Relaxed structures from a DFT study of Te substituting for Cu at the Σ9 (221)[1-10] symmetric tilt grain boundary in fcc Cu; one Te atom per 0.39 nm² of boundary, pulled along its normal at 0 K with the lateral lattice held, 80-site bicrystal 5.1 Å across at its narrowest with boundaries 12 Å apart

They can include metastable forms, forms that only their symmetry keeps from distorting, and reference structures, such as a clean host or a free molecule. Many lattices were held, and may come from another functional. Learned potentials proposed many of the starting structures, and made any amorphous part.

A periodic cell (78 Cu and 2 Te atoms), relaxed in r2SCAN with the lattice held, which leaves a compressive stress of 5.7 GPa along z:
80
Lattice="5.0669 0 0 2.5334 7.6003 0 0 0 24.3946" pbc="T T T"
Cu 2.549 0.928 0.512
Te 5.085 0.856 0.484
Cu 1.296 3.023 1.155
Cu 3.788 3.024 1.153
Cu 2.539 5.125 1.586
Cu 5.072 5.146 1.562
Cu 3.834 7.154 2.323
Cu 6.313 7.155 2.322
Cu 2.539 1.701 2.911
Cu 5.07 1.738 2.979
Cu 3.8 3.859 3.44
Cu 6.34 3.858 3.441
Cu 2.538 5.926 4.037
Cu 5.069 5.922 4.034
Cu 1.268 0.424 4.661
Cu 3.801 0.421 4.667
Cu 2.535 2.551 5.21
Cu 5.065 2.559 5.23
Cu 3.8 4.661 5.796
Cu 6.333 4.661 5.792
Cu 2.53 6.739 6.408
Cu 5.064 6.74 6.404
Cu 1.265 1.241 6.971
Cu 3.795 1.249 6.991
Cu 2.529 3.38 7.533
Cu 5.062 3.377 7.54
Cu 3.794 5.479 8.166
Cu 6.325 5.475 8.163
Cu 2.523 7.543 8.76
Cu 5.063 7.541 8.761
Cu 1.26 2.062 9.221
Cu 3.791 2.099 9.289
Cu 2.55 4.246 9.878
Cu 5.028 4.247 9.877
Cu 3.79 6.255 10.638
Cu 6.324 6.276 10.614
Cu 2.541 0.776 11.048
Cu 5.033 0.777 11.046
Te 1.244 2.945 11.716
Cu 3.78 2.872 11.688
Cu 2.532 6.747 12.752
Cu 5.058 6.746 12.754
Cu 3.795 4.712 13.311
Cu 6.327 4.767 13.438
Cu 2.562 2.55 13.933
Cu 5.02 2.551 13.935
Cu 3.794 0.445 14.435
Cu 1.262 0.457 14.454
Cu 2.537 5.968 15.109
Cu 5.052 5.97 15.109
Cu 3.795 3.837 15.662
Cu 6.328 3.811 15.694
Cu 2.529 1.69 16.232
Cu 5.063 1.69 16.227
Cu 6.328 7.204 16.846
Cu 3.798 7.202 16.85
Cu 2.531 5.073 17.424
Cu 5.062 5.074 17.421
Cu 1.263 2.944 18.006
Cu 3.797 2.948 17.991
Cu 2.53 0.85 18.604
Cu 5.064 0.854 18.589
Cu 3.799 6.325 19.174
Cu 6.33 6.324 19.171
Cu 2.533 4.194 19.749
Cu 5.064 4.196 19.745
Cu 1.265 2.108 20.367
Cu 3.799 2.108 20.363
Cu 2.533 7.587 20.901
Cu 5.067 7.561 20.933
Cu 3.809 5.429 21.486
Cu 6.324 5.431 21.486
Cu 5.066 3.341 22.141
Cu 2.534 3.353 22.16
Cu 1.308 1.247 22.659
Cu 3.766 1.248 22.661
Cu 2.533 6.633 23.159
Cu 5.066 6.687 23.284
Cu 3.803 4.653 23.84
Cu 6.33 4.651 23.842

A periodic cell (78 Cu and 2 Te atoms), relaxed in r2SCAN with the lattice held, which leaves a tensile stress of 0.8 GPa along z:
80
Lattice="5.0669 0 0 2.5334 7.6003 0 0 0 25.1264" pbc="T T T"
Te 5.089 0.805 0.493
Cu 2.553 0.89 0.529
Cu 1.289 3.003 1.241
Cu 3.792 3.005 1.237
Cu 5.075 5.131 1.618
Cu 2.539 5.102 1.652
Cu 3.83 7.147 2.435
Cu 6.32 7.148 2.432
Cu 2.539 1.685 3.017
Cu 5.071 1.72 3.093
Cu 3.801 3.849 3.559
Cu 6.341 3.849 3.559
Cu 2.538 5.919 4.176
Cu 5.071 5.917 4.169
Cu 1.268 0.418 4.819
Cu 3.801 0.414 4.824
Cu 2.535 2.545 5.369
Cu 5.066 2.553 5.388
Cu 3.8 4.657 5.967
Cu 6.333 4.658 5.962
Cu 2.53 6.735 6.602
Cu 5.063 6.735 6.597
Cu 1.264 1.24 7.176
Cu 3.795 1.248 7.195
Cu 2.529 3.378 7.74
Cu 5.062 3.375 7.745
Cu 3.793 5.476 8.394
Cu 6.325 5.474 8.388
Cu 2.522 7.544 9.005
Cu 5.062 7.544 9.006
Cu 1.259 2.073 9.471
Cu 3.791 2.107 9.548
Cu 2.544 4.245 10.132
Cu 5.033 4.246 10.129
Cu 3.789 6.262 10.944
Cu 6.324 6.291 10.912
Cu 2.536 0.788 11.328
Cu 5.039 0.789 11.325
Cu 3.777 2.9 12.036
Te 1.241 2.988 12.07
Cu 2.532 6.782 13.126
Cu 5.06 6.781 13.13
Cu 3.795 4.731 13.771
Cu 6.33 4.782 13.886
Cu 2.56 2.569 14.371
Cu 5.027 2.57 14.375
Cu 3.796 0.448 14.898
Cu 1.264 0.461 14.918
Cu 2.538 5.984 15.576
Cu 5.055 5.987 15.576
Cu 3.796 3.841 16.152
Cu 6.331 3.82 16.182
Cu 2.531 1.693 16.725
Cu 5.064 1.694 16.719
Cu 3.799 7.202 17.371
Cu 6.331 7.204 17.368
Cu 2.533 5.076 17.948
Cu 5.064 5.075 17.942
Cu 1.265 2.941 18.544
Cu 3.8 2.944 18.53
Cu 5.067 0.85 19.147
Cu 2.532 0.847 19.16
Cu 3.801 6.316 19.748
Cu 6.332 6.315 19.743
Cu 2.535 4.187 20.322
Cu 5.066 4.189 20.319
Cu 1.268 2.096 20.971
Cu 3.801 2.097 20.966
Cu 5.069 7.549 21.539
Cu 2.534 7.57 21.509
Cu 3.811 5.404 22.115
Cu 6.328 5.407 22.115
Cu 2.537 3.342 22.792
Cu 5.069 3.33 22.772
Cu 1.305 1.22 23.315
Cu 3.772 1.221 23.319
Cu 2.536 6.61 23.805
Cu 5.071 6.66 23.92
Cu 3.806 4.61 24.56
Cu 6.335 4.608 24.564

A periodic cell (78 Cu and 2 Te atoms), relaxed in r2SCAN with the lattice held, which leaves a tensile stress of 5.9 GPa along z:
80
Lattice="5.0669 0 0 2.5334 7.6003 0 0 0 25.8583" pbc="T T T"
Te 5.088 0.742 0.497
Cu 2.553 0.856 0.546
Cu 1.287 2.974 1.32
Cu 3.8 2.976 1.316
Cu 2.539 5.071 1.73
Cu 5.075 5.102 1.691
Cu 3.826 7.133 2.543
Cu 6.324 7.134 2.54
Cu 2.54 1.669 3.128
Cu 5.073 1.703 3.213
Cu 3.802 3.837 3.679
Cu 6.342 3.837 3.678
Cu 2.539 5.912 4.316
Cu 5.072 5.912 4.308
Cu 1.269 0.412 4.975
Cu 3.802 0.409 4.978
Cu 2.537 2.543 5.531
Cu 5.069 2.551 5.55
Cu 3.803 4.659 6.138
Cu 6.336 4.66 6.133
Cu 2.533 6.738 6.795
Cu 5.066 6.739 6.79
Cu 1.267 1.246 7.378
Cu 3.8 1.255 7.397
Cu 2.534 3.388 7.95
Cu 5.067 3.385 7.953
Cu 3.797 5.486 8.619
Cu 6.331 5.486 8.612
Cu 5.067 7.561 9.25
Cu 2.527 7.56 9.25
Cu 1.263 2.095 9.715
Cu 3.795 2.129 9.8
Cu 2.544 4.264 10.388
Cu 5.043 4.265 10.384
Cu 3.793 6.295 11.238
Cu 6.329 6.327 11.198
Cu 2.536 0.822 11.611
Cu 5.048 0.823 11.608
Cu 3.781 2.946 12.376
Te 1.246 3.053 12.431
Cu 2.538 6.826 13.495
Cu 5.066 6.826 13.501
Cu 3.801 4.767 14.237
Cu 6.336 4.815 14.341
Cu 2.561 2.602 14.821
Cu 5.038 2.603 14.826
Cu 1.268 0.476 15.376
Cu 3.801 0.463 15.352
Cu 2.542 6.009 16.056
Cu 5.06 6.013 16.055
Cu 3.799 3.857 16.645
Cu 6.335 3.841 16.672
Cu 2.534 1.703 17.217
Cu 5.067 1.704 17.212
Cu 3.801 7.212 17.895
Cu 6.333 7.214 17.892
Cu 2.535 5.085 18.476
Cu 5.065 5.082 18.468
Cu 1.265 2.943 19.078
Cu 3.8 2.945 19.066
Cu 2.532 0.851 19.72
Cu 5.067 0.853 19.708
Cu 3.8 6.314 20.317
Cu 6.331 6.311 20.31
Cu 2.532 4.182 20.894
Cu 5.064 4.184 20.891
Cu 1.265 2.092 21.573
Cu 3.798 2.093 21.569
Cu 5.066 7.539 22.14
Cu 2.531 7.555 22.113
Cu 3.805 5.383 22.731
Cu 6.324 5.387 22.73
Cu 2.531 3.334 23.434
Cu 5.064 3.321 23.41
Cu 1.295 1.193 23.959
Cu 3.771 1.194 23.965
Cu 2.529 6.582 24.444
Cu 5.065 6.63 24.548
Cu 3.8 4.572 25.285
Cu 6.328 4.572 25.292

A periodic cell (78 Cu and 2 Te atoms), relaxed in r2SCAN with the lattice held, which leaves a tensile stress of 9.6 GPa along z:
80
Lattice="5.0669 0 0 2.5334 7.6003 0 0 0 26.5901" pbc="T T T"
Te 5.085 0.676 0.467
Cu 2.551 0.76 0.674
Cu 1.283 2.926 1.408
Cu 3.802 2.927 1.407
Cu 2.538 5.023 1.829
Cu 5.075 5.057 1.786
Cu 3.817 7.106 2.656
Cu 6.331 7.106 2.655
Cu 2.538 1.642 3.256
Cu 5.071 1.675 3.342
Cu 1.272 3.816 3.803
Cu 3.8 3.814 3.806
Cu 2.537 5.897 4.461
Cu 5.069 5.898 4.454
Cu 1.267 0.4 5.134
Cu 3.802 0.397 5.136
Cu 2.535 2.537 5.698
Cu 5.068 2.546 5.716
Cu 3.802 4.658 6.313
Cu 6.336 4.66 6.305
Cu 2.534 6.741 6.989
Cu 5.067 6.742 6.981
Cu 1.267 1.255 7.576
Cu 3.801 1.263 7.596
Cu 2.534 3.403 8.158
Cu 5.068 3.401 8.159
Cu 3.801 5.502 8.841
Cu 6.333 5.503 8.834
Cu 2.53 7.585 9.49
Cu 5.069 7.587 9.487
Cu 1.266 2.124 9.95
Cu 3.799 2.158 10.038
Cu 2.541 4.293 10.64
Cu 5.054 4.293 10.638
Cu 3.797 6.343 11.507
Cu 6.334 6.376 11.463
Cu 2.537 0.871 11.886
Cu 5.056 0.873 11.885
Cu 3.788 3.031 12.629
Te 1.254 3.125 12.823
Cu 2.545 6.869 13.849
Cu 5.072 6.871 13.857
Cu 3.808 4.819 14.716
Cu 6.343 4.866 14.81
Cu 2.563 2.642 15.288
Cu 5.05 2.642 15.295
Cu 1.273 0.485 15.821
Cu 3.807 0.472 15.791
Cu 2.546 6.036 16.56
Cu 5.067 6.041 16.559
Cu 3.803 3.873 17.144
Cu 6.34 3.863 17.169
Cu 2.538 1.705 17.701
Cu 5.07 1.707 17.7
Cu 3.805 7.227 18.43
Cu 6.338 7.228 18.428
Cu 2.538 5.09 19.007
Cu 5.068 5.086 19
Cu 1.267 2.937 19.601
Cu 3.802 2.939 19.593
Cu 2.534 0.856 20.287
Cu 5.069 0.858 20.279
Cu 3.802 6.309 20.88
Cu 6.332 6.305 20.873
Cu 2.532 4.167 21.452
Cu 5.065 4.168 21.451
Cu 1.266 2.089 22.181
Cu 3.798 2.091 22.179
Cu 2.53 7.532 22.711
Cu 5.066 7.522 22.736
Cu 3.803 5.355 23.322
Cu 6.323 5.359 23.321
Cu 2.53 3.323 24.09
Cu 5.063 3.311 24.061
Cu 1.285 1.153 24.584
Cu 3.773 1.154 24.592
Cu 2.527 6.531 25.071
Cu 5.062 6.578 25.165
Cu 3.798 4.526 26.025
Cu 6.325 4.528 26.032

A periodic cell (78 Cu and 2 Te atoms), relaxed in r2SCAN with the lattice held, which leaves a tensile stress of 9.8 GPa along z:
80
Lattice="5.0669 0 0 2.5334 7.6003 0 0 0 28.0538" pbc="T T T"
Te 5.117 0.781 0.254
Cu 2.58 0.645 1.232
Cu 1.295 2.83 1.731
Cu 3.841 2.833 1.733
Cu 5.092 4.992 2.148
Cu 2.558 4.948 2.176
Cu 3.818 7.039 3.01
Cu 6.362 7.032 3.02
Cu 2.555 1.58 3.604
Cu 5.086 1.596 3.651
Cu 1.281 3.748 4.138
Cu 3.817 3.745 4.145
Cu 2.55 5.838 4.813
Cu 5.077 5.835 4.818
Cu 1.276 0.36 5.479
Cu 3.814 0.36 5.479
Cu 2.541 2.502 6.049
Cu 5.075 2.506 6.06
Cu 3.805 4.624 6.671
Cu 6.34 4.626 6.658
Cu 2.536 6.73 7.336
Cu 5.072 6.733 7.323
Cu 1.268 1.247 7.94
Cu 3.801 1.251 7.952
Cu 2.53 3.396 8.516
Cu 5.068 3.395 8.516
Cu 3.8 5.522 9.174
Cu 6.327 5.518 9.18
Cu 2.527 0.007 9.859
Cu 5.063 0.004 9.864
Cu 1.257 2.162 10.346
Cu 3.788 2.178 10.392
Cu 2.515 4.328 10.974
Cu 5.058 4.322 10.983
Cu 6.318 6.408 11.834
Cu 3.784 6.362 11.865
Cu 2.504 0.927 12.262
Cu 5.048 0.928 12.264
Cu 3.764 3.119 12.761
Te 1.227 2.923 13.782
Cu 2.527 6.865 14.194
Cu 5.061 6.869 14.199
Cu 3.789 5.435 15.946
Cu 6.325 5.441 15.941
Cu 1.263 0.463 16.231
Cu 3.796 0.46 16.245
Cu 2.526 2.983 16.167
Cu 5.044 2.985 16.176
Cu 2.527 6.495 17.894
Cu 5.058 6.497 17.899
Cu 3.788 4.061 18.08
Cu 6.326 4.097 18.102
Cu 2.539 1.61 18.253
Cu 5.069 1.608 18.256
Cu 3.794 7.594 19.858
Cu 6.33 7.594 19.866
Cu 2.536 5.177 20.059
Cu 5.059 5.167 20.056
Cu 1.273 2.743 20.244
Cu 3.808 2.741 20.256
Cu 2.529 1.104 21.833
Cu 5.064 1.102 21.843
Cu 3.811 6.281 22.03
Cu 6.334 6.269 22.028
Cu 2.541 3.854 22.222
Cu 5.077 3.855 22.23
Cu 1.268 2.235 23.828
Cu 3.798 2.233 23.832
Cu 2.545 7.349 23.987
Cu 5.083 7.381 24.01
Cu 3.811 4.955 24.188
Cu 6.346 4.955 24.194
Cu 2.541 3.376 25.836
Cu 5.074 3.378 25.837
Cu 1.294 0.864 25.911
Cu 3.812 0.865 25.921
Cu 5.081 6.001 26.146
Cu 2.546 6.002 26.155
Cu 3.811 4.53 27.875
Cu 6.343 4.534 27.88

A periodic cell (78 Cu and 2 Te atoms), relaxed in r2SCAN with the lattice held, which leaves a tensile stress of 11.0 GPa along z:
80
Lattice="5.0669 0 0 2.5334 7.6003 0 0 0 28.7856" pbc="T T T"
Cu 2.636 0.774 1.433
Cu 1.281 2.927 1.89
Cu 3.803 2.964 1.925
Cu 5.081 5.116 2.236
Cu 2.539 5.078 2.274
Cu 3.821 7.118 3.182
Cu 6.349 7.1 3.211
Cu 2.538 1.651 3.775
Cu 5.072 1.653 3.797
Cu 3.809 3.819 4.305
Cu 6.333 3.821 4.281
Cu 2.541 5.893 4.994
Cu 5.068 5.884 5.017
Cu 1.264 0.405 5.664
Cu 3.802 0.409 5.666
Cu 2.531 2.539 6.217
Cu 5.067 2.539 6.234
Cu 6.334 4.647 6.842
Cu 3.795 4.646 6.854
Cu 2.525 6.751 7.528
Cu 5.064 6.751 7.512
Cu 1.259 1.256 8.14
Cu 3.795 1.256 8.154
Cu 2.523 3.387 8.702
Cu 5.061 3.391 8.707
Cu 3.79 5.513 9.348
Cu 6.314 5.505 9.373
Cu 2.526 7.574 10.097
Cu 5.05 7.576 10.064
Cu 1.253 2.144 10.579
Cu 3.787 2.143 10.594
Cu 2.506 4.303 11.148
Cu 5.034 4.277 11.19
Cu 3.778 6.279 12.137
Cu 6.324 6.315 12.106
Cu 2.522 0.823 12.439
Cu 5.044 0.876 12.49
Cu 3.647 3.023 12.926
Te 1.391 2.197 14.493
Cu 2.547 6.823 14.547
Cu 5.098 6.9 14.586
Cu 3.826 5.471 16.427
Cu 6.359 5.522 16.417
Cu 1.29 0.47 16.668
Cu 2.594 3.083 16.71
Cu 5.107 3.094 16.7
Cu 3.821 0.478 16.767
Cu 2.564 6.539 18.406
Cu 5.083 6.526 18.424
Cu 3.836 4.096 18.615
Cu 6.373 4.143 18.626
Cu 2.552 1.61 18.774
Cu 5.084 1.616 18.758
Cu 3.815 7.598 20.4
Cu 6.355 7.586 20.418
Cu 2.561 5.182 20.592
Cu 5.086 5.154 20.602
Cu 1.279 2.72 20.77
Cu 3.813 2.72 20.782
Cu 2.545 1.074 22.398
Cu 5.079 1.075 22.41
Cu 3.812 6.239 22.578
Cu 6.337 6.213 22.587
Cu 2.535 3.809 22.762
Cu 5.075 3.796 22.78
Cu 1.273 2.18 24.421
Cu 3.805 2.184 24.408
Cu 2.525 7.254 24.552
Cu 5.063 7.297 24.565
Cu 3.807 4.866 24.758
Cu 6.325 4.856 24.773
Cu 2.534 3.32 26.416
Cu 1.259 0.703 26.479
Cu 3.771 0.711 26.47
Cu 5.066 3.315 26.519
Cu 5.064 5.921 26.75
Cu 2.53 5.878 26.758
Cu 3.793 4.513 28.592
Cu 6.343 4.568 28.621
Te 4.986 1.559 28.697

A periodic cell (78 Cu and 2 Te atoms), relaxed in r2SCAN with the lattice held, which leaves a tensile stress of 11.1 GPa along z:
80
Lattice="5.0669 0 0 2.5334 7.6003 0 0 0 28.9686" pbc="T T T"
Cu 2.705 0.775 1.494
Cu 1.279 2.918 1.908
Cu 3.8 2.981 1.968
Cu 2.535 5.078 2.313
Cu 5.085 5.113 2.279
Cu 3.829 7.117 3.22
Cu 6.356 7.088 3.271
Cu 5.071 1.65 3.826
Cu 2.536 1.651 3.817
Cu 3.809 3.815 4.349
Cu 6.333 3.817 4.312
Cu 2.545 5.886 5.043
Cu 5.068 5.877 5.066
Cu 1.263 0.402 5.704
Cu 3.801 0.406 5.71
Cu 2.53 2.534 6.26
Cu 5.066 2.534 6.274
Cu 3.795 4.638 6.903
Cu 6.333 4.638 6.887
Cu 2.523 6.745 7.572
Cu 5.062 6.746 7.555
Cu 1.257 1.249 8.186
Cu 3.793 1.249 8.2
Cu 2.522 3.377 8.75
Cu 5.06 3.381 8.756
Cu 3.788 5.506 9.391
Cu 6.31 5.499 9.414
Cu 2.524 7.568 10.148
Cu 5.048 7.569 10.111
Cu 1.253 2.133 10.636
Cu 3.789 2.132 10.644
Cu 2.499 4.298 11.184
Cu 5.027 4.266 11.241
Cu 6.326 6.306 12.149
Cu 3.773 6.276 12.162
Cu 2.525 0.799 12.492
Cu 5.048 0.869 12.558
Cu 3.601 3.01 12.963
Te 1.473 2.137 14.607
Cu 2.552 6.837 14.659
Cu 5.109 6.995 14.749
Cu 6.368 5.546 16.538
Cu 3.836 5.479 16.559
Cu 1.291 0.475 16.826
Cu 2.617 3.087 16.837
Cu 5.137 3.092 16.825
Cu 3.824 0.503 16.908
Cu 2.569 6.544 18.54
Cu 5.091 6.527 18.561
Cu 3.851 4.1 18.745
Cu 6.388 4.149 18.751
Cu 2.555 1.623 18.915
Cu 5.087 1.627 18.894
Cu 1.284 0.004 20.534
Cu 6.358 7.59 20.555
Cu 2.567 5.186 20.725
Cu 5.093 5.157 20.738
Cu 1.281 2.729 20.907
Cu 3.816 2.729 20.919
Cu 2.546 1.078 22.535
Cu 5.082 1.079 22.547
Cu 3.811 6.247 22.714
Cu 6.336 6.218 22.726
Cu 2.535 3.816 22.899
Cu 5.076 3.801 22.92
Cu 3.806 2.184 24.542
Cu 1.274 2.179 24.561
Cu 2.513 7.257 24.697
Cu 5.049 7.304 24.706
Cu 3.802 4.877 24.894
Cu 6.323 4.861 24.914
Cu 2.534 3.31 26.55
Cu 1.23 0.709 26.627
Cu 3.749 0.712 26.613
Cu 5.067 3.328 26.637
Cu 2.524 5.865 26.913
Cu 5.056 5.924 26.895
Cu 3.785 4.432 28.717
Te 4.895 1.644 28.842
Cu 6.34 4.563 28.786

A periodic cell (78 Cu and 2 Te atoms), relaxed in PBEsol with the lattice held, which leaves a compressive stress of 5.3 GPa along z:
80
Lattice="5.0476 0 0 2.5238 7.5715 0 0 0 24.3021" pbc="T T T"
Te 5.061 0.845 0.484
Cu 2.534 0.925 0.512
Cu 1.285 3.008 1.132
Cu 3.77 3.009 1.13
Cu 5.051 5.131 1.542
Cu 2.527 5.116 1.562
Cu 3.818 7.127 2.309
Cu 6.285 7.128 2.308
Cu 2.526 1.698 2.891
Cu 5.048 1.732 2.956
Cu 3.783 3.846 3.413
Cu 6.314 3.845 3.414
Cu 2.526 5.902 4.016
Cu 5.048 5.897 4.017
Cu 1.262 0.422 4.637
Cu 3.784 0.42 4.644
Cu 2.524 2.541 5.184
Cu 5.045 2.55 5.204
Cu 3.784 4.641 5.77
Cu 6.309 4.641 5.767
Cu 2.52 6.714 6.381
Cu 5.045 6.714 6.378
Cu 1.26 1.235 6.942
Cu 3.781 1.243 6.963
Cu 2.52 3.364 7.503
Cu 5.043 3.362 7.51
Cu 3.781 5.457 8.131
Cu 6.303 5.453 8.132
Cu 2.514 7.51 8.732
Cu 5.046 7.509 8.733
Cu 1.257 2.053 9.189
Cu 3.779 2.088 9.255
Cu 2.544 4.227 9.841
Cu 5.012 4.228 9.84
Cu 3.779 6.224 10.608
Cu 6.303 6.239 10.588
Cu 2.535 0.776 11.012
Cu 5.02 0.777 11.009
Cu 3.772 2.858 11.637
Te 1.245 2.938 11.665
Cu 2.523 6.73 12.707
Cu 5.039 6.728 12.709
Cu 3.782 4.696 13.234
Cu 6.305 4.753 13.369
Cu 2.554 2.544 13.867
Cu 5.005 2.544 13.868
Cu 1.259 0.465 14.391
Cu 3.781 0.452 14.376
Cu 2.53 5.946 15.045
Cu 5.033 5.948 15.046
Cu 3.782 3.827 15.591
Cu 6.306 3.801 15.623
Cu 2.522 1.691 16.166
Cu 5.045 1.691 16.162
Cu 3.785 7.181 16.779
Cu 6.306 7.182 16.774
Cu 2.523 5.059 17.354
Cu 5.045 5.059 17.35
Cu 1.261 2.939 17.933
Cu 3.785 2.943 17.919
Cu 2.523 0.852 18.531
Cu 5.047 0.856 18.516
Cu 3.787 6.307 19.099
Cu 6.309 6.308 19.095
Cu 2.526 4.184 19.674
Cu 5.047 4.184 19.669
Cu 1.263 2.104 20.289
Cu 3.786 2.104 20.284
Cu 2.526 7.566 20.826
Cu 5.049 7.54 20.858
Cu 3.798 5.416 21.402
Cu 6.301 5.418 21.402
Cu 2.527 3.343 22.074
Cu 5.049 3.329 22.06
Cu 1.302 1.252 22.584
Cu 3.753 1.252 22.585
Cu 2.526 6.612 23.075
Cu 5.049 6.669 23.209
Cu 3.791 4.638 23.741
Cu 6.308 4.636 23.743

A periodic cell (78 Cu and 2 Te atoms), relaxed in PBEsol with the lattice held, which leaves a tensile stress of 1.2 GPa along z:
80
Lattice="5.0476 0 0 2.5238 7.5715 0 0 0 25.0311" pbc="T T T"
Te 5.064 0.799 0.497
Cu 2.538 0.894 0.531
Cu 1.279 2.995 1.22
Cu 3.775 2.996 1.217
Cu 2.524 5.102 1.623
Cu 5.05 5.126 1.592
Cu 3.811 7.127 2.423
Cu 6.29 7.128 2.42
Cu 2.524 1.689 2.997
Cu 5.047 1.721 3.07
Cu 3.782 3.845 3.532
Cu 6.312 3.845 3.533
Cu 2.524 5.903 4.156
Cu 5.046 5.9 4.154
Cu 1.259 0.425 4.797
Cu 3.782 0.422 4.802
Cu 2.52 2.543 5.343
Cu 5.042 2.551 5.363
Cu 3.781 4.646 5.941
Cu 6.305 4.646 5.938
Cu 2.517 6.718 6.575
Cu 5.04 6.718 6.571
Cu 1.256 1.242 7.15
Cu 3.777 1.249 7.169
Cu 2.516 3.371 7.711
Cu 5.038 3.368 7.716
Cu 3.774 5.463 8.359
Cu 6.298 5.461 8.357
Cu 2.509 7.519 8.98
Cu 5.039 7.518 8.98
Cu 1.25 2.072 9.442
Cu 3.772 2.104 9.515
Cu 2.531 4.235 10.094
Cu 5.01 4.236 10.091
Cu 3.771 6.237 10.923
Cu 6.296 6.261 10.892
Cu 2.519 0.797 11.293
Cu 5.016 0.798 11.29
Cu 3.758 2.898 11.982
Te 1.232 2.994 12.017
Cu 2.519 6.777 13.085
Cu 5.039 6.776 13.088
Cu 3.779 4.723 13.689
Cu 6.304 4.777 13.819
Cu 2.545 2.569 14.3
Cu 5.005 2.57 14.305
Cu 3.777 0.463 14.843
Cu 1.255 0.478 14.857
Cu 2.526 5.971 15.512
Cu 5.03 5.973 15.511
Cu 3.777 3.838 16.078
Cu 6.302 3.817 16.109
Cu 2.518 1.702 16.659
Cu 5.041 1.703 16.655
Cu 3.781 7.187 17.301
Cu 6.302 7.187 17.297
Cu 2.519 5.067 17.876
Cu 5.04 5.066 17.871
Cu 1.257 2.942 18.471
Cu 3.781 2.945 18.457
Cu 2.519 0.853 19.087
Cu 5.044 0.856 19.074
Cu 3.783 6.303 19.673
Cu 6.304 6.302 19.668
Cu 2.521 4.182 20.246
Cu 5.044 4.182 20.243
Cu 1.26 2.096 20.89
Cu 3.783 2.097 20.886
Cu 2.521 7.553 21.435
Cu 5.046 7.532 21.465
Cu 3.794 5.396 22.032
Cu 6.298 5.398 22.032
Cu 2.523 3.335 22.702
Cu 5.045 3.32 22.688
Cu 1.294 1.228 23.241
Cu 3.754 1.229 23.245
Cu 2.521 6.591 23.723
Cu 5.046 6.646 23.852
Cu 3.786 4.594 24.458
Cu 6.305 4.593 24.461

A periodic cell (78 Cu and 2 Te atoms), relaxed in PBEsol with the lattice held, which leaves a tensile stress of 6.5 GPa along z:
80
Lattice="5.0476 0 0 2.5238 7.5715 0 0 0 25.7602" pbc="T T T"
Te 5.058 0.729 0.501
Cu 2.533 0.85 0.55
Cu 1.269 2.959 1.299
Cu 3.775 2.961 1.296
Cu 2.52 5.067 1.693
Cu 5.047 5.094 1.655
Cu 3.802 7.107 2.529
Cu 6.29 7.109 2.525
Cu 2.52 1.666 3.105
Cu 5.043 1.698 3.186
Cu 3.778 3.829 3.648
Cu 6.308 3.829 3.647
Cu 2.519 5.891 4.296
Cu 5.043 5.89 4.292
Cu 1.255 0.414 4.951
Cu 3.778 0.412 4.954
Cu 2.517 2.537 5.502
Cu 5.04 2.544 5.521
Cu 3.779 4.642 6.11
Cu 6.303 4.643 6.106
Cu 2.514 6.717 6.766
Cu 5.038 6.717 6.762
Cu 1.253 1.243 7.351
Cu 3.776 1.251 7.371
Cu 2.515 3.376 7.918
Cu 5.038 3.374 7.921
Cu 3.774 5.469 8.58
Cu 6.298 5.469 8.576
Cu 5.039 7.53 9.226
Cu 7.556 7.53 9.225
Cu 1.249 2.091 9.686
Cu 3.772 2.122 9.767
Cu 2.526 4.252 10.347
Cu 5.015 4.253 10.343
Cu 3.77 6.265 11.22
Cu 6.297 6.293 11.182
Cu 2.515 0.828 11.576
Cu 5.021 0.83 11.572
Cu 3.759 2.941 12.321
Te 1.234 3.06 12.372
Cu 2.521 6.818 13.451
Cu 5.041 6.817 13.456
Cu 3.78 4.754 14.151
Cu 6.305 4.806 14.271
Cu 2.543 2.597 14.741
Cu 5.012 2.598 14.746
Cu 1.255 0.488 15.311
Cu 3.779 0.473 15.293
Cu 2.527 5.991 15.987
Cu 5.032 5.995 15.986
Cu 3.778 3.848 16.567
Cu 6.304 3.832 16.595
Cu 2.518 1.706 17.147
Cu 5.041 1.708 17.143
Cu 3.78 7.193 17.821
Cu 6.303 7.193 17.818
Cu 2.519 5.07 18.4
Cu 5.04 5.068 18.393
Cu 1.255 2.938 19.001
Cu 3.78 2.94 18.989
Cu 2.518 0.852 19.644
Cu 5.043 0.854 19.632
Cu 3.781 6.295 20.239
Cu 6.302 6.293 20.233
Cu 2.518 4.17 20.815
Cu 5.041 4.171 20.811
Cu 1.257 2.084 21.49
Cu 3.78 2.086 21.486
Cu 2.518 7.531 22.038
Cu 5.043 7.515 22.065
Cu 3.79 5.368 22.646
Cu 6.295 5.372 22.645
Cu 2.519 3.319 23.34
Cu 5.043 3.304 23.322
Cu 1.285 1.194 23.887
Cu 3.754 1.195 23.892
Cu 2.518 6.557 24.36
Cu 5.043 6.609 24.481
Cu 3.783 4.546 25.178
Cu 6.303 4.546 25.183
